First-principles data

- NiRh₉Pt₂ (P4/mmm): r2SCAN Ni atomic magnetic moment μ(Ni) 1.06 μ_B, Pt atomic magnetic moment μ(Pt) 0.08 μ_B
- Mn₂PuSe₄ (Cmcm): r2SCAN Mn atomic magnetic moment μ(Mn) 4.20 μ_B, Pu atomic magnetic moment μ(Pu) 4.83 μ_B
- Ba₂RhTiO₆ (Fm3̄m): r2SCAN Rh atomic magnetic moment μ(Rh) 0.46 μ_B, Ti atomic magnetic moment μ(Ti) -0.04 μ_B, O atomic magnetic moment μ(O) 0.08 μ_B
- VFe3Ni4 (I4/mmm): r2SCAN V atomic magnetic moment μ(V) -1.28 μ_B, Ni atomic magnetic moment μ(Ni) 0.58 μ_B
- NiTa₈Se₈ (Pnma): r2SCAN Ni atomic magnetic moment μ(Ni) 0.05 μ_B
- Zr₂MnFe (P4/mmm): r2SCAN Zr atomic magnetic moment μ(Zr) -0.55 μ_B, Mn atomic magnetic moment μ(Mn) 3.57 μ_B, Fe atomic magnetic moment μ(Fe) 1.89 μ_B
- Y2Zn3 (Fdd2): r2SCAN Y atomic magnetic moment μ(Y) 0.10 μ_B
- LaY₃Co (C2/m): r2SCAN La atomic magnetic moment μ(La) 0.03 μ_B, Co atomic magnetic moment μ(Co) 0.03 μ_B
- Cu2AlF6 (Pnnm): r2SCAN Cu atomic magnetic moment μ(Cu) 0.43 μ_B
- τ-boride V₂Co₂₁B₆: r2SCAN V atomic magnetic moment μ(V) -0.80 μ_B, B atomic magnetic moment μ(B) -0.08 μ_B
- Na₂TlTiBr₆ (P1): r²SCAN+U+rVV10 Ti atomic magnetic moment μ(Ti) 0.89 μ_B
- KYb(SO₄)₂ (P1̄): r2SCAN Yb atomic magnetic moment μ(Yb) 0.92 μ_B